Computed values

Crystal; System; Method; Remark; 0 K thermochemical threshold energy [eV]
gas-phase DEA reaction MoH(CO)3 + e⁻ → Mo(CO)3 + H⁻; -; PBE0-D3(BJ)//ωB97X-D3(BJ); not checked against measurements; 1.07
gas-phase DEA reaction ZnFCl + e⁻ → ZnF + Cl⁻; -; PBE0-D3(BJ)//ωB97X-D3(BJ); not checked against measurements; 0.79
gas-phase ion-pair formation e⁻ + Mg(NHMe)2 → Mg(NHMe)⁻ + NHMe⁺ (rearranged) + e⁻; -; B2GP-PLYP-D3(BJ)//ωB97X-D3(BJ); not checked against measurements; 8.11
the gas-phase dissociative ionization e⁻ + TaCl5(thf) → TaCl4(thf)⁺ + Cl + 2 e⁻; thf: tetrahydrofuran; r2SCAN-D4//ωB97X-D3(BJ); not checked against measurements; 10.12